Relaxed structures from a DFT study of interstitial B at the 30° Shockley partial in C (Fd-3m)

They can include metastable forms and reference structures, such as a clean host or a free molecule. Learned potentials proposed many of the starting structures, and made any amorphous part.

The defect in the dipole's cell (BC576, charge +1), relaxed in r2SCAN:
577
Lattice="13.4648 -12.3769 0.6472 12.7765 12.3769 -0.4994 0 0 10.0687" pbc="T T T"
C 7.85 5.927 -0.189
C 10.809 3.857 -0.062
C 16.62 4.378 -0.065
C 12.251 5.914 -0.06
C 16.609 5.909 -0.08
C 9.316 6.449 -0.132
C 13.707 6.423 -0.052
C 18.054 6.426 -0.121
C 9.324 8.018 -0.124
C 10.805 8.505 -0.064
C 9.4 1.785 -0.025
C 13.773 1.8 0.017
C 10.845 2.313 -0.018
C 15.209 2.318 -0.001
C 15.179 3.858 -0.037
C 12.263 4.371 -0.047
C 13.715 7.964 -0.04
C 15.167 8.47 -0.046
C 10.842 10.05 -0.016
C 15.192 10.01 -0.011
C 12.328 10.556 0.019
C 8.115 -0.292 0.134
C 12.394 -0.261 0.088
C 9.506 0.239 0.077
C 13.827 0.256 0.071
C 8.14 -1.854 0.208
C 16.824 -1.794 0.178
C 6.734 -3.945 0.316
C 6.733 -2.457 0.305
C 5.279 -4.433 0.377
C 19.834 -3.834 0.368
C 19.809 -2.265 0.352
C 3.851 -1.861 0.467
C 21.31 -1.768 0.585
C 3.889 -0.282 0.558
C 2.511 0.252 0.621
C 2.635 1.817 0.741
C 25.903 -0.254 0.762
C 24.506 0.297 0.809
C 4.133 2.317 0.802
C 4.162 3.864 0.862
C 21.676 2.401 1.027
C 21.686 3.921 1.024
C 5.643 4.359 0.973
C 7.115 6.448 1.034
C 21.34 -0.225 1.106
C 8.604 3.847 1.132
C 18.783 4.418 1.134
C 18.779 5.932 1.121
C 6.026 -0.438 1.202
C 7.182 1.746 1.153
C 20.223 1.913 1.173
C 8.637 2.297 1.184
C 17.367 2.341 1.228
C 13 3.856 1.225
C 17.347 3.878 1.189
C 10.066 4.372 1.169
C 14.447 4.37 1.219
C 10.056 5.924 1.152
C 14.434 5.908 1.206
C 11.52 6.432 1.188
C 15.883 6.42 1.189
C 11.531 7.978 1.201
C 15.887 7.953 1.195
C 12.997 8.483 1.225
C 14.564 -0.257 1.345
C 11.654 0.253 1.336
C 15.987 0.264 1.327
C 11.59 1.797 1.268
C 15.94 1.81 1.266
C 13.033 2.315 1.262
C 13.034 10.025 1.267
C 14.494 10.538 1.274
C 11.782 -10.515 1.395
C 13.228 -10.014 1.391
C 13.251 -8.473 1.433
C 14.709 -7.969 1.448
C 13.229 -3.857 1.444
C 13.193 -2.317 1.412
C 10.284 -1.814 1.421
C 14.632 -1.801 1.405
C 10.224 -0.27 1.362
C 18.845 -0.217 1.369
C 7.346 0.203 1.351
C 10.359 -7.947 1.48
C 10.354 -6.42 1.488
C 14.713 -6.426 1.466
C 11.802 -5.907 1.465
C 16.174 -5.919 1.496
C 11.785 -4.372 1.455
C 16.159 -4.373 1.487
C 8.883 -3.882 1.5
C 17.618 -3.854 1.525
C 8.858 -2.345 1.467
C 17.578 -2.308 1.484
C 19.027 -1.758 1.52
C 19.113 -6.452 1.613
C 7.454 -5.936 1.569
C 7.448 -4.417 1.562
C 6.008 -1.911 1.552
C 20.138 0.434 1.625
C 20.584 -4.362 1.671
C 4.555 -3.92 1.66
C 4.571 -2.395 1.672
C 22.068 -3.86 1.773
C 22.11 -2.314 1.835
C 4.739 0.212 1.793
C 23.609 -1.808 1.896
C 1.795 -0.27 1.861
C 0.385 0.264 1.898
C 23.737 -0.244 2.02
C 22.347 0.292 2.123
C 4.867 1.765 2.057
C 22.395 1.867 2.214
C 6.385 2.247 2.301
C 6.383 3.823 2.281
C 7.856 4.356 2.349
C 20.958 4.429 2.309
C 7.852 5.919 2.329
C 19.499 2.461 2.408
C 19.499 3.943 2.38
C 16.609 5.912 2.44
C 9.323 6.433 2.39
C 18.054 6.43 2.401
C 9.336 7.983 2.402
C 9.392 1.784 2.495
C 13.773 1.801 2.536
C 18.086 1.849 2.49
C 10.842 2.311 2.5
C 15.208 2.32 2.519
C 10.808 3.855 2.456
C 15.179 3.86 2.482
C 12.263 4.371 2.471
C 16.619 4.38 2.455
C 12.252 5.914 2.458
C 13.708 6.423 2.466
C 13.717 7.964 2.477
C 10.812 8.491 2.459
C 15.172 8.472 2.472
C 10.854 10.034 2.506
C 15.204 10.014 2.505
C 12.327 10.548 2.539
C 13.929 -10.544 2.632
C 12.398 -0.259 2.607
C 16.705 -0.247 2.613
C 9.466 0.241 2.608
C 13.828 0.257 2.591
C 18.09 0.281 2.575
C 11.06 -10.003 2.68
C 15.395 -10.033 2.655
C 11.076 -8.466 2.716
C 15.429 -8.49 2.706
C 12.527 -7.959 2.703
C 12.528 -6.422 2.718
C 13.981 -5.912 2.72
C 9.614 -4.384 2.748
C 13.965 -4.372 2.712
C 11.053 -3.863 2.714
C 15.416 -3.859 2.724
C 11.021 -2.323 2.681
C 15.376 -2.318 2.688
C 8.117 -1.836 2.73
C 12.454 -1.804 2.659
C 16.818 -1.793 2.698
C 8.023 -0.301 2.663
C 16.901 -7.988 2.754
C 8.182 -6.434 2.805
C 16.908 -6.437 2.772
C 9.627 -5.914 2.76
C 18.378 -5.927 2.836
C 18.371 -4.365 2.819
C 6.714 -3.901 2.839
C 6.7 -2.355 2.827
C 5.275 -4.422 2.899
C 19.848 -3.836 2.883
C 19.846 -2.267 2.865
C 3.886 -1.861 2.982
C 21.394 -1.781 3.085
C 3.993 -0.303 3.064
C 2.556 0.245 3.122
C 20.248 0.437 3.235
C 25.88 -0.26 3.276
C 21.592 -0.215 3.325
C 24.468 0.272 3.31
C 2.646 1.811 3.253
C 4.138 2.308 3.315
C 4.165 3.859 3.376
C 21.679 2.404 3.508
C 21.688 3.921 3.533
C 5.643 4.356 3.489
C 7.116 6.442 3.55
C 20.252 1.909 3.585
C 18.781 5.928 3.647
C 7.16 1.738 3.68
C 8.63 2.29 3.704
C 17.372 2.338 3.75
C 8.601 3.841 3.651
C 13 3.857 3.744
C 17.349 3.875 3.712
C 10.066 4.366 3.69
C 14.447 4.37 3.738
C 18.786 4.408 3.662
C 10.057 5.914 3.673
C 14.434 5.908 3.724
C 11.522 6.427 3.708
C 15.882 6.419 3.709
C 11.534 7.971 3.722
C 15.885 7.95 3.716
C 12.998 8.481 3.744
C 18.946 -0.213 3.799
C 11.657 0.254 3.847
C 11.592 1.798 3.784
C 15.943 1.809 3.788
C 13.034 2.315 3.78
C 13.034 10.023 3.783
C 14.495 10.537 3.789
C 11.76 -10.536 3.905
C 13.215 -10.022 3.906
C 13.243 -8.48 3.949
C 13.192 -2.318 3.93
C 10.286 -1.814 3.933
C 14.631 -1.802 3.924
C 10.231 -0.269 3.871
C 14.564 -0.257 3.87
C 7.27 0.201 3.936
C 15.989 0.263 3.852
C 10.354 -7.952 3.994
C 14.704 -7.971 3.965
C 10.354 -6.422 4.004
C 14.711 -6.428 3.983
C 11.8 -5.909 3.982
C 16.174 -5.919 4.012
C 11.784 -4.373 3.973
C 16.161 -4.372 4.002
C 8.884 -3.882 4.012
C 13.228 -3.858 3.962
C 17.624 -3.851 4.038
C 8.86 -2.345 3.98
C 17.592 -2.302 3.993
C 19.064 -1.753 4.017
C 19.114 -6.455 4.129
C 7.454 -5.937 4.08
C 7.448 -4.418 4.07
C 20.587 -4.371 4.186
C 4.551 -3.923 4.184
C 4.561 -2.403 4.21
C 5.982 -1.908 4.163
C 22.073 -3.878 4.288
C 22.111 -2.338 4.329
C 23.608 -1.819 4.415
C 1.796 -0.272 4.367
C 4.661 0.217 4.377
C 0.376 0.26 4.401
C 5.971 -0.436 4.526
C 23.719 -0.252 4.537
C 22.307 0.294 4.554
C 4.846 1.774 4.586
C 22.375 1.855 4.709
C 6.378 2.258 4.822
C 6.38 3.826 4.8
C 20.962 4.414 4.822
C 7.851 5.917 4.847
C 19.545 2.331 4.916
C 19.526 3.882 4.896
C 7.854 4.355 4.868
C 9.322 6.43 4.91
C 18.055 6.424 4.919
C 9.333 7.977 4.918
C 9.4 1.785 5.01
C 18.122 1.819 5
C 10.845 2.313 5.018
C 15.211 2.318 5.037
C 10.81 3.856 4.975
C 15.18 3.858 5.001
C 12.263 4.371 4.99
C 16.622 4.376 4.974
C 12.252 5.913 4.977
C 16.61 5.908 4.958
C 13.707 6.422 4.985
C 13.715 7.962 4.996
C 10.809 8.489 4.978
C 15.167 8.469 4.991
C 10.847 10.033 5.025
C 15.192 10.009 5.025
C 13.923 -10.549 5.143
C 12.394 -0.261 5.126
C 16.76 -0.252 5.111
C 9.506 0.239 5.112
C 13.827 0.256 5.11
C 18.203 0.282 5.065
C 13.774 1.8 5.055
C 12.325 10.548 5.058
C 11.046 -10.015 5.189
C 15.394 -10.037 5.168
C 11.07 -8.474 5.229
C 15.427 -8.493 5.22
C 12.522 -7.964 5.219
C 12.526 -6.425 5.234
C 13.98 -5.914 5.237
C 13.965 -4.373 5.228
C 11.051 -3.863 5.231
C 15.417 -3.86 5.239
C 11.018 -2.324 5.199
C 15.38 -2.316 5.2
C 8.139 -1.854 5.243
C 12.452 -1.804 5.177
C 16.829 -1.795 5.205
C 8.115 -0.292 5.17
C 16.899 -7.992 5.269
C 8.18 -6.438 5.322
C 16.907 -6.44 5.287
C 9.625 -5.918 5.276
C 9.612 -4.386 5.265
C 18.369 -4.369 5.332
C 6.733 -2.457 5.341
C 18.376 -5.93 5.351
C 5.279 -4.434 5.416
C 6.734 -3.945 5.352
C 19.844 -3.841 5.392
C 19.84 -2.27 5.364
C 3.851 -1.862 5.502
C 21.392 -1.8 5.545
C 3.887 -0.283 5.592
C 21.583 -0.249 5.703
C 2.508 0.251 5.654
C 25.876 -0.262 5.793
C 24.453 0.268 5.825
C 2.634 1.816 5.773
C 4.132 2.316 5.836
C 4.161 3.862 5.895
C 21.679 2.382 6.03
C 21.685 3.906 6.049
C 5.641 4.357 6.007
C 7.112 6.442 6.066
C 6.026 -0.438 6.236
C 7.182 1.745 6.188
C 20.27 1.836 6.181
C 8.636 2.297 6.22
C 8.604 3.846 6.169
C 17.357 3.865 6.224
C 10.066 4.37 6.209
C 18.796 4.388 6.17
C 10.056 5.92 6.193
C 14.435 5.908 6.242
C 18.786 5.917 6.158
C 11.52 6.43 6.228
C 15.884 6.419 6.225
C 11.53 7.976 6.241
C 15.887 7.952 6.231
C 18.923 -0.246 6.349
C 20.317 0.289 6.339
C 11.591 1.797 6.304
C 15.954 1.804 6.3
C 13.034 2.314 6.298
C 17.387 2.326 6.261
C 13 3.856 6.261
C 14.448 4.369 6.255
C 12.996 8.482 6.263
C 13.032 10.025 6.303
C 14.493 10.538 6.309
C 11.755 -10.539 6.417
C 13.213 -10.025 6.418
C 13.194 -2.318 6.446
C 14.636 -1.802 6.438
C 10.224 -0.271 6.398
C 14.577 -0.259 6.378
C 7.346 0.203 6.386
C 11.654 0.253 6.372
C 16.013 0.261 6.357
C 13.242 -8.482 6.464
C 10.353 -7.959 6.509
C 14.703 -7.974 6.48
C 10.353 -6.427 6.52
C 14.71 -6.431 6.499
C 11.799 -5.911 6.498
C 16.171 -5.923 6.528
C 11.784 -4.374 6.489
C 16.157 -4.377 6.517
C 8.883 -3.884 6.535
C 13.229 -3.859 6.478
C 8.858 -2.346 6.502
C 17.578 -2.316 6.501
C 10.284 -1.815 6.455
C 19.025 -1.785 6.523
C 19.111 -6.456 6.647
C 7.455 -5.942 6.605
C 7.448 -4.42 6.597
C 17.615 -3.861 6.552
C 6.008 -1.911 6.587
C 20.576 -4.374 6.701
C 4.556 -3.92 6.696
C 4.571 -2.396 6.707
C 22.06 -3.874 6.797
C 22.073 -2.34 6.811
C 4.739 0.212 6.827
C 23.589 -1.816 6.936
C 1.791 -0.271 6.891
C 0.379 0.264 6.923
C 22.325 0.304 7.044
C 23.709 -0.259 7.076
C 4.866 1.765 7.091
C 22.395 1.855 7.224
C 6.385 2.248 7.336
C 6.383 3.825 7.316
C 20.964 4.409 7.338
C 19.536 2.367 7.444
C 19.522 3.891 7.413
C 7.855 4.358 7.386
C 7.849 5.924 7.365
C 9.316 6.443 7.431
C 18.058 6.423 7.432
C 9.322 8.007 7.434
C 9.391 1.784 7.53
C 18.115 1.821 7.523
C 10.842 2.311 7.536
C 10.808 3.856 7.492
C 15.183 3.856 7.515
C 12.263 4.37 7.507
C 16.625 4.374 7.488
C 12.251 5.914 7.494
C 16.612 5.908 7.473
C 13.708 6.424 7.501
C 13.717 7.965 7.512
C 10.803 8.501 7.497
C 15.172 8.473 7.506
C 10.839 10.046 7.54
C 15.205 10.015 7.539
C 12.402 -0.26 7.639
C 16.747 -0.252 7.634
C 21.021 -0.22 7.64
C 9.466 0.241 7.643
C 13.835 0.256 7.622
C 18.168 0.274 7.598
C 13.778 1.799 7.569
C 15.216 2.316 7.551
C 12.323 10.554 7.573
C 13.925 -10.545 7.659
C 11.057 -10.008 7.704
C 15.393 -10.034 7.686
C 11.074 -8.47 7.745
C 15.426 -8.491 7.738
C 12.525 -7.961 7.734
C 13.965 -4.372 7.745
C 11.053 -3.864 7.748
C 11.021 -2.325 7.715
C 15.381 -2.317 7.719
C 12.456 -1.804 7.692
C 16.827 -1.797 7.724
C 8.023 -0.301 7.697
C 16.898 -7.99 7.787
C 8.183 -6.445 7.839
C 12.527 -6.423 7.75
C 16.905 -6.441 7.805
C 9.627 -5.92 7.792
C 13.98 -5.913 7.753
C 9.614 -4.388 7.781
C 15.417 -3.86 7.756
C 8.117 -1.836 7.765
C 18.37 -5.933 7.868
C 5.277 -4.425 7.931
C 18.359 -4.378 7.85
C 6.715 -3.903 7.872
C 19.819 -3.852 7.908
C 6.7 -2.356 7.861
C 19.784 -2.305 7.862
C 21.228 -1.756 7.919
C 3.886 -1.861 8.016
C 3.993 -0.302 8.097
C 2.557 0.247 8.154
C 25.892 -0.255 8.307
C 24.497 0.294 8.328
C 2.646 1.812 8.285
C 4.138 2.309 8.349
C 4.164 3.861 8.41
C 21.691 2.388 8.548
C 5.643 4.358 8.523
C 21.693 3.912 8.57
C 7.113 6.453 8.585
C 7.16 1.738 8.714
C 20.26 1.884 8.692
C 8.629 2.291 8.739
C 8.6 3.844 8.686
C 17.354 3.867 8.741
C 10.064 4.37 8.724
C 18.792 4.394 8.688
C 10.053 5.923 8.707
C 18.784 5.92 8.673
C 11.519 6.432 8.742
C 15.883 6.418 8.741
C 15.885 7.95 8.748
C 20.26 0.375 8.78
C 11.592 1.797 8.817
C 15.949 1.805 8.818
C 13.035 2.314 8.813
C 17.379 2.329 8.78
C 13.001 3.856 8.777
C 14.448 4.369 8.77
C 14.435 5.907 8.757
C 11.529 7.979 8.755
C 12.996 8.484 8.777
C 13.034 10.028 8.816
C 14.496 10.539 8.821
C 11.776 -10.517 8.93
C 13.224 -10.014 8.935
C 10.232 -0.27 8.904
C 14.573 -0.258 8.897
C 18.897 -0.222 8.895
C 11.659 0.253 8.88
C 16.004 0.261 8.878
C 13.249 -8.473 8.981
C 10.36 -7.95 9.028
C 14.707 -7.969 8.997
C 10.355 -6.422 9.037
C 14.712 -6.427 9.017
C 11.802 -5.908 9.015
C 16.172 -5.92 9.047
C 11.785 -4.372 9.006
C 16.158 -4.374 9.037
C 8.884 -3.884 9.046
C 13.23 -3.858 8.995
C 8.86 -2.346 9.013
C 13.194 -2.317 8.963
C 17.581 -2.309 9.03
C 10.286 -1.815 8.966
C 14.635 -1.802 8.956
C 7.27 0.201 8.97
C 7.456 -5.942 9.112
C 7.449 -4.421 9.102
C 17.617 -3.857 9.074
C 19.033 -1.765 9.053
C 19.111 -6.451 9.164
C 20.571 -4.349 9.218
C 4.552 -3.923 9.216
C 4.562 -2.403 9.243
C 5.982 -1.908 9.196
C 22.041 -3.816 9.305
C 22.058 -2.191 9.329
C 23.587 -1.768 9.441
C 1.803 -0.269 9.4
C 4.661 0.218 9.41
C 0.39 0.267 9.434
C 5.971 -0.435 9.559
C 23.788 -0.216 9.579
C 22.565 0.495 9.636
C 4.846 1.775 9.62
B 21.28 -0.052 9.727
C 22.461 1.935 9.778
C 6.38 3.829 9.834
C 6.378 2.26 9.856
C 19.516 3.901 9.936
C 7.854 4.36 9.901
C 20.961 4.416 9.859
C 18.105 1.828 10.044
C 19.525 2.37 9.972
C 18.16 0.285 10.13
C 13.93 -10.542 10.177
C 11.096 -9.954 10.235
C 15.397 -10.033 10.202
C 11.018 -2.323 10.233
C 15.379 -2.316 10.238
C 12.453 -1.804 10.21
C 16.738 -0.249 10.159
C 15.429 -8.49 10.255
C 11.095 -8.443 10.268
C 16.901 -7.99 10.304
C 12.536 -7.946 10.254
C 12.534 -6.415 10.269
C 16.907 -6.438 10.323
C 9.626 -5.916 10.31
C 13.984 -5.908 10.272
C 9.612 -4.385 10.298
C 13.967 -4.37 10.263
C 11.052 -3.863 10.265
C 15.417 -3.858 10.275
C 8.181 -6.437 10.356
C 18.375 -5.927 10.387
C 18.365 -4.366 10.372
